TiSTe, neutral Te vacancy in a sheet, under +3% of biaxial strain in its plane, 36-atom cell, from the pure elements by PBE (remark: doubtful: it includes the strain energy of another functional's geometry) -> defect formation energy 1.3 eV